Simulation summary

Cd5S3Te2(100) (Imm2), 6.5 Å thick film
functional: HSE06
calculated band gap: 2.51 eV
measured: CdS0.6Te0.4 (alloy): optical gap = 1.54 eV (film, direct allowed transition, Tauc plot)

IrRhNi2Al4, (11-20)-oriented slab, film thickness ~8 Å, {110}-oriented with respect to the parent cubic axes, Ga in place of the outermost Al
functional: HSE06
calculated band gap: 0.00 eV

Pt8Pd(110) (I4/mmm), 17.6 Å thick film
functional: HSEsol
calculated band gap: 0.00 eV

MgSiPAs, (010) film, about 8 Å thick ({110} on the underlying tetragonal axes)
functional: HSE06
calculated band gap: 1.56 eV

NiCu6 (P-1)
functional: PBEsol+DMFT
calculated band gap: 0.00 eV

UCoAs2(100) (P4/nmm), 7.8 Å thick film
functional: PBEsol
calculated band gap: 0.00 eV

Co2ZnSn4(10-11) (R-3m), 3.6 Å thick film
functional: HISS
calculated band gap: 0.00 eV

RhCu4Zn5 (P4/mmm)
functional: vdW-DF-cx
calculated band gap: 0.00 eV

TiRuRhZn, (110)-oriented slab, ≈8 Å thick, Rh → Ni substitution at the outermost Rh sites
functional: HSE06
calculated band gap: 0.00 eV

TaW2Mo(110) (F-43m), 11.2 Å thick film
functional: PBEsol
calculated band gap: 0.00 eV

BaIrGe(001) (P213), 6.7 Å thick film
functional: HSE06
remark: doubtful
calculated band gap: 0.22 eV

BaFe2H6(10-11) (P6/mmm), 12.3 Å thick film
functional: PBEsol
calculated band gap: 0.00 eV